[DFT-PBE] (112̄0)-oriented trigonal InAl₂N₃ surface (P3m1), 9.8 Å thick film: computed band gap = 1.13 eV
[DFT (LDA)] Ga2TeSe, sheet (remark: doubtful): ionization energy = 5.41 eV
[DFT (LDA)] tetragonal KLaTi₂O₆ (I4̄2m) (remark: doubtful): hole mass (harmonic mean over directions) = 1.200 m_e
[DFT-PBE] GeSnO4 (Cmmm): energy of formation = -1.58 eV/atom